Mg3Al14O24 (Cm, monoclinic), Mg_Al defect, site 4b at 0.0 0.25 0.38 by r2SCAN with HSE06 band edges (remark: further charges may be stable) -> unpaired-spin count for q = 0 1, unpaired-spin count for q = -1 0.00
SrCaMgSbAs (Cmc21, orthorhombic), C_As defect by r2SCAN+rVV10 with HSE06 band edges -> unpaired-spin count for q = 0 1, unpaired-spin count for q = -1 0.00
dipotassium tetrathionate (KS2O3) (Cc, monoclinic), H_i defect by r2SCAN with HSE06 band edges -> unpaired-spin count for q = +1 0.00, unpaired-spin count for q = 0 1, unpaired-spin count for q = -1 0.00
Bi2(SeO3)2(SeO4) (C2/c, monoclinic), Cl_O defect, site 8f at 0.21 0.4 0.02 by r2SCAN with HSE06 band edges -> unpaired-spin count for q = +1 0.00, unpaired-spin count for q = 0 1, unpaired-spin count for q = -1 0.00
anti-Ruddlesden-Popper Ca4Sb2O, Va_Sb defect by r2SCAN+rVV10 with HSE06 band edges (remark: further charges may be stable) -> unpaired-spin count for q = +2 1, unpaired-spin count for q = +1 0.00
cesium fluoborate (CsBF4) (Pnma, orthorhombic), Si_B defect by r2SCAN with HSE06 band edges -> unpaired-spin count for q = +1 0.00, unpaired-spin count for q = 0 1, unpaired-spin count for q = -1 0.00
alpha-calcium pentafluoroaluminate (C2/c, monoclinic), Ti_Al defect by r2SCAN with HSE06 band edges -> unpaired-spin count for q = +1 0.00, unpaired-spin count for q = 0 1, unpaired-spin count for q = -1 2
scheelite-type strontium chromate(VI), P_Cr defect by r2SCAN with HSE06 band edges (remark: further charges may be stable) -> unpaired-spin count for q = 0 1, unpaired-spin count for q = -1 0.00